Computed values

crystal & system & method & remark & only stable charge state within the gap of amorphous InGaZn$_4$O$_7$ [e] \\
\hline
Si_Hf point defect close to the interface of amorphous HfO$_2$ on amorphous InGaZn$_4$O$_7$ & distance to interface 1 = 5.4 Å, in a-HfO$_2$, O coordination number 7 & hybrid DFT (HSE06) & one site in one model; shallow levels aren't counted & 0.00 \\